Within GW (G₀W₀@PBEsol), ZnAl2Se4 (zinc aluminum selenide) (No. 121) is found to have a calculated E_gap of 3.31 eV. Measurements on ZnAl2Se4 (phase not stated) find a band gap of 3.68 eV (single crystal, 10 K, direct, A exciton series limit, E||c, excitonic reflection spectra).